Simulation summary

r2SCAN+rVV10 predicts that the ligand transfer F* + Al(CH3)3 → CH3* + AlF(CH3)2, which hands CH3 to a top La atom (originally bonded to 9 F; already with 2 CH3 in place of as many F) on (0001) facet of LaF3 (1.33 nm² surface cell) has a C-La separation at the saddle point (bond formed in the reaction) of 2.68 Å, an Al-F separation at the saddle point (bond formed in the reaction) of 1.77 Å, a r(Al-C) at the TS, bond broken of 2.74 Å, a F-La distance at the transition state, a bond that the reaction breaks, shorter of two of 2.52 Å, a F-La distance at the transition state, a bond that the reaction breaks, longer of two of 2.57 Å and a lower bound on the imaginary frequency of the transition state of 186 1/cm.